Hg3TeSe2 in Pm was studied in r2SCAN meta-GGA, where its E_form equals -0.21 eV atom⁻¹.
In3GaTeS3 in Pm was studied in DFT-LDA (remark: doubtful: it includes the strain energy of another functional's geometry), where its E_form equals -0.48 eV atom⁻¹.
Within r²SCAN+rVV10, Y5CS5 in C2/m (remark: doubtful: it includes the strain energy of another functional's geometry) is found to have an E_form of -2.18 eV atom⁻¹.
Within rMS-RPBEl, Mg2IrZn2 in C2/c (remark: doubtful: it includes the strain energy of another functional's geometry) is found to have an E_form of -0.23 eV atom⁻¹.
Mg3Ge2 in P4_32_12 was studied in r2SCAN meta-GGA, where its E_form equals -0.13 eV atom⁻¹.
Within MACE-MPA-0 (machine-learned potential), ordered Cd0.25Hg0.75O in Pm (remark: doubtful: it includes the strain energy of another functional's geometry) is found to have an E_form of -0.54 eV atom⁻¹.
RuCuAl in F-43m was studied in LAK, where its E_form equals 0.20 eV atom⁻¹.
Within r2SCAN meta-GGA, BaPt2Cu2Au in Cccm is found to have an E_form of -0.38 eV atom⁻¹.
Within r2SCAN meta-GGA, CaZn2GaAl in Imm2 is found to have an E_form of -0.38 eV atom⁻¹.
Within GGA-PBEsol, brookite titanium dioxide is found to have an E_form of -3.13 eV atom⁻¹. In the lab, it shows a formation enthalpy of -941.8 kJ/mol (brookite, 298 K).
Cu2ZnGeTeSe3 in P1 was studied in GGA-PBEsol, where its E_form equals -0.28 eV atom⁻¹.
Within PET-MAD-S 1.6 (machine-learned potential), ordered SnS0.2Te0.8 in R-3m is found to have an E_form of -0.30 eV atom⁻¹.
Tl3In2I5 in C2/m was studied in PET-OMat-S (machine-learned potential), where its E_form equals -0.71 eV atom⁻¹.
Within MACE-MPA-0 (machine-learned potential), Ta4Pt4SiGe3 in Cm is found to have an E_form of -0.41 eV atom⁻¹.
Pb4ZnSn3Se4Te4 in C2/m was studied in GGA-PBEsol, where its E_form equals -0.34 eV atom⁻¹.
Within AM05, LuCuO2 in R-3m (remark: doubtful: it includes the strain energy of another functional's geometry) is found to have an E_form of -2.31 eV atom⁻¹.
Within r²SCAN+D3(BJ), a 2D form of Hf3SnSe8 in P2/m (1 ML) is found to have an E_form of -1.15 eV atom⁻¹.
Within r2SCAN meta-GGA, HfZr5VSb2 in Amm2 is found to have an E_form of -0.47 eV atom⁻¹.
Pt8Al in I4/mmm was studied in GGA-PBEsol, where its E_form equals -0.33 eV atom⁻¹.
Ba2Mg4Te5S in C2 was studied in r2SCAN meta-GGA, where its E_form equals -1.41 eV atom⁻¹.
Sc6GeTe4S in C2/m was studied in r2SCAN meta-GGA, where its E_form equals -1.41 eV atom⁻¹.
Within BEEF-vdW, a 2D form of BaPb2C2O6F2 in R-3m (1 ML) (remark: doubtful: it includes the strain energy of another functional's geometry) is found to have an E_form of -2.02 eV atom⁻¹.
Within MS2, SnPb2Si3C4Ge2 in P1 (remark: doubtful: it includes the strain energy of another functional's geometry) is found to have an E_form of 0.67 eV atom⁻¹.
Au3Sn2Ge2 in C2/m was studied in HSE06 hybrid DFT (remark: doubtful: it includes the strain energy of another functional's geometry), where its E_form equals 0.05 eV atom⁻¹.